SnW2O8 (P-3m1, No. 164) was studied in MACE-MPA-0+D3(BJ) (machine-learned potential) (remark: without LO-TO splitting), where its highest zone-center phonon frequency equals 1006 cm-1.
Sr3CdSb2O9 (P-3m1, No. 164) was studied in PBEsol, where its formation energy equals -2.11 eV/atom.
Within r²SCAN, BiO2 (bismuth dioxide) (P42/mnm, No. 136) is found to have a density of 8.657 g/cm³, a mean distance to the nearest neighbour of 2.224 Å, a lattice constant a of 5.109 Å, a lattice constant c of 3.542 Å and a shortest distance from Bi to another atom of 2.224 Å.
Within HSE06, Mg2CdZnO4 (P3m1) (-1.2% biaxial strain in the (0001) plane) is found to have a mean electron effective mass of 0.35 m_e.
Within PBEsol+DMFT, V2MoO6 (P-31m, No. 162) is found to have a largest lasting moment of a d shell in the paramagnet of 1.429 μB, a largest instantaneous moment of a d shell of 1.980 μB and a mass enhancement of the quasiparticles of 3.458.
Within PBEsol, Zr5In (Cmmm, No. 65) is found to have a density of 7.222 g/cm³, a mean distance to the nearest neighbour of 3.104 Å, a lattice constant a of 4.405 Å, a lattice constant b of 13.62 Å, a lattice constant c of 4.376 Å and a mean distance from the Zr site to its 12 nearest neighbours of 3.141 Å.
Ru2PtCu4Al3 (P3m1) was studied in MACE-MPA-0 (machine-learned potential), where its elastic constant C44 equals 23.32 GPa, its Poisson's ratio (Hill average) equals 0.392, its longitudinal speed of sound in a polycrystal equals 4.734 km/s, its transverse speed of sound in a polycrystal equals 1.998 km/s and its elastic Debye temperature equals 271.9 K.
ScHfCoNi (F-43m, No. 216) was studied in HSE06, where its theoretical band gap equals 0.00 eV.
AlN (Fm-3m) (+1.5% uniaxial strain along [001], other dimensions held) was studied in TASK, where its mean electron effective mass equals 0.33 m_e.
Within DD-PBE0, CO2 (carbon dioxide) (P21/c, No. 14) is found to have a theoretical band gap of 9.86 eV.
Within HSE06, Cr4AgHgSe8 (F-43m, No. 216) is found to have a density of states within about 0.4 eV of the Fermi level of 0.225 states/eV per atom, a spin polarisation near the Fermi level of 39.90 % and a largest spin moment on one atom of 3.164 μB.
GdCoPbSi2 (Aem2) (at 5 GPa) was studied in HSE06, where its volume equals 17.9 Å³/atom.